Simulation summary

Within r2SCAN-D4//ωB97X-D3(BJ), the gas-phase reaction MoOF4 + cyclo[CH2SiH2CH2SiH2] → MoO(CH2SiH2CH2SiH2F)F3 (second reactant: a molecular model of a carbosilane ring of two Si; surface modeled: a low-k organosilicate) (remark: not checked against measurements) is found to have a reaction enthalpy at 298 K of -102.9 kJ/mol.

EtCOOH adsorbed on bare Co(0001) (coverage 1.19 per nm², intact) was studied in rev-vdW-DF2, where its shortest bond from adsorbate O to surface Co equals 2.02 Å.

Within r2SCAN, alpha-Ga (r2SCAN structure, axes a < c < b) is found to have a product ρλ of resistivity and mean free path (constant mean free path, along a) of 9.98 ×10⁻¹⁶ Ω m², a product ρλ of resistivity and mean free path (constant mean free path, along b) of 60.8 ×10⁻¹⁶ Ω m², a product ρλ of resistivity and mean free path (constant mean free path, along c) of 24.6 ×10⁻¹⁶ Ω m² and a product ρλ of resistivity and mean free path (constant mean free path, from the conductivity's mean over directions) of 19.1 ×10⁻¹⁶ Ω m².

cyclo[C(CH₂CH₃)CH₂CH₂CH₂CH₂]* + * → cyclo[C(CH₂CH₃)CH₂CH₂CH₂CH]* + H* over Rh(211) was studied in harmonic transition-state theory on r2SCAN+rVV10//rev-vdW-DF2 (remark: the same calculation in rev-vdW-DF2 missed its lab check on barriers; the slab's lower magnetic state isn't used), where its log10 of the forward rate constant in s⁻¹ (200 °C) equals 13.0, its log10 of the forward rate constant in s⁻¹ (300 °C) equals 13.0, its log10 of the forward rate constant in s⁻¹ (400 °C) equals 13.0 and its log10 of the backward rate constant in s⁻¹ (300 °C, per site at unit coverages) equals 5.8.